Simulation summary

HgCd4S2Se3 in R3m, #160 | HSE06 | computed Eg^dir 0.958 eV
Mg2Ag2Sr3P4 in P-3m1, #164, +2% biaxial strain parallel to (10-10) | HSE06 | computed Eg^dir 1.052 eV | E(ε) − E(0) 6.630 meV atom⁻¹ | avg. in-plane stress (+ = tension) 2.197 GPa